Calculated properties

Calculations on BaF2 (Fm-3m, cubic) (C1 (fluorite) structure, fully relaxed tensile deformation in the [100] direction) with r2SCAN yield a separation of the neighboring fluorine atoms pulled apart most under tensile loading to 12.5% strain of 3.484 Å and a separation of the neighboring fluorine atoms pulled apart most under tensile loading to 15% strain of 3.562 Å.